Simulation summary

* rhombohedral Y2Os3Be (space group No. 166): r2SCAN meta-GGA net magnetic moment 0.0 μB/atom
* monoclinic ScNb4GaSi3 (space group No. 4): r2SCAN meta-GGA formation energy -0.7 eV/atom
* tetragonal Cs3BeIBr4 (space group No. 140): r2SCAN+rVV10 bulk modulus 14 GPa
* rhombohedral CdGa2Ge2Te2Br2 (space group No. 166): r2SCAN+D4 volume 28 Å³/atom
* cubic Li12RaHg (space group No. 226): r2SCAN meta-GGA density 2.45 g/cm³, cohesive energy 1.56 eV/atom
* monoclinic ZrNF (zirconium nitride fluoride) (space group No. 14): r2SCAN+rVV10 net magnetic moment 0.0 μB/atom
* cubic Zr6PdAl (space group No. 200): isotropic Eliashberg theory in PBEsol superconducting temperature by isotropic Eliashberg theory 4.8 K
* B2 HoMg: PBEsol, Reuss's bound at 300 K Reuss bulk modulus at 300 K by PBEsol 43 GPa
* rhombohedral Cs2PbBi2Te5 (space group No. 160): r2SCAN+rVV10 formation energy -0.7 eV/atom
* orthorhombic SeO2 (selenious anhydride) (space group No. 40): r2SCAN meta-GGA hydrostatic piezoelectric coefficient 34.5 pC/N, largest piezoelectric shear coefficient 156.5 pC/N, largest coupling of a shear thickness vibration 46.7 %
* orthorhombic RhNbO4 (space group No. 35): vdW-DF-cx density 6.48 g/cm³, states at Fermi level 0.253 per eV per atom
* tetragonal Cs2PbGeBr6 (space group No. 99): r2SCAN+rVV10 net magnetic moment 0.0 μB/atom